Simulation summary

Q: What does r2SCAN+rVV10 give for BaLa3Te4 (Cmmm)?
A: The magnetic moment per atom is 0.00 μB/atom.